First-principles data

## 4H-SiC, complex formed by a vanadium dopant on a Si site and a Sc dopant on a Si site, 4H polytype, charge +1, spin 1/2, on the quasi-cubic site of Si and the quasi-cubic site of Si, about C1 symmetry, nucleus: V with 4 C at 1.83 to 1.93 Å, part of the defect, 5.13 Å from the atom with the most spin
r2SCAN on HSE06 geometries results
remark: not checked against measurements
eQV_zz/h (⁵¹V): 3.71 MHz

## zinc-blende SiGe (space group F-43m), interstitial vanadium (V, which isn't a vacancy), an ordered alloy, charge 0, spin 1/2, about C3v symmetry, nucleus: V with 4 Si at 2.42 to 2.53 Å and 6 Ge at 2.78 to 2.85 Å, part of the defect and with the most spin
PBEsol on HSE06 geometries results
remark: not checked against measurements; the ground state is unsure
eQV_zz/h (⁵¹V): -1.54 MHz

## anatase TiO2, vanadium dopant on a Ti site, charge 0, spin 1/2, about Cs symmetry, nucleus: V with 6 O at 1.77 to 2.08 Å, part of the defect and with the most spin
DD-PBE0 on HSE06 geometries results
remark: not checked against measurements
eQV_zz/h (⁵¹V): -5.91 MHz